Simulation summary

We ran SCAN+rVV10 on O6TeW [R-3, #148] (remark: doubtful: it includes the strain energy of another functional's geometry) and found that its mixing enthalpy with respect to R-3c TeO3 and R-3c WO3 is 3.369 meV atom⁻¹.